DFT results

## PdAu3Al in C2/m
r2SCAN meta-GGA results
minimum nearest-neighbour distance: 2.537 Å

## RhPtPd6 in P4/mmm, neutral missing palladium atom (next to 8 Pd and 4 Pt), cell size N_atoms = 32
TM results
average DOS within approximately ±0.4 eV of the Fermi level: 1.662 states/eV per atom

## ScHfPt6 in P4/mmm, neutral missing hafnium atom, 32-atom simulation cell, with respect to the elemental phases
DFT (PBEsol) results
formation energy: 5.5 eV

## In5As3S3 in Pm, neutral missing arsenic atom (site 2 of 2), 33-atom simulation cell, with respect to the elemental phases
DFT-LDA results
remark: doubtful: it includes the strain energy of another functional's geometry
formation energy: 2.5 eV

## MoRh2Zn in P4/mmm, (110) surface, 7.9 Å film
TM results
vacuum work function: 4.7 eV

## Ba3Ag2 in R-3, lanthanum atom occupying a barium lattice site (14-fold site), 1/18 substitution
BLYP results
average DOS within approximately ±0.4 eV of the Fermi level: 0.946 states/eV per atom

## PbHf2ZrO7 in P21/m
LAK results
remark: doubtful: it includes the strain energy of another functional's geometry
alloy formation enthalpy from the P21/m parent compounds PbZr3O7 and PbHf3O7: -1.465 meV per atom

## In4N2AsSb in Pmm2, neutral missing antimony atom, cell size N_atoms = 32
r²SCAN+SOC results
average DOS within approximately ±0.4 eV of the Fermi level: 0.207 states/eV per atom